MoNbP₃Ta (P3m1, #156), tellurium-for-phosphorus substitution (TeP) (next to 3 Nb and 3 Ta), 1 of 12 replaced; HSE (remark: doubtful: it includes the strain energy of another functional's geometry); substitution energy: 2.65 eV
Li₆O₆U (R3̄m, #166), fluorine-for-oxygen substitution (FO), 1 of 24 replaced; HSE (remark: doubtful: it includes the strain energy of another functional's geometry); substitution energy: -1.18 eV
Ge₃Ti₅ (P6₃/mcm, #193), platinum-for-titanium substitution (PtTi) (8-fold site), 1 of 20 replaced; HSE; substitution energy: 0.85 eV
GaOTi₃ (Cmcm, #63), molybdenum-for-titanium substitution (MoTi) (site 2 of 2), 1 of 18 replaced; HSE; substitution energy: 1.44 eV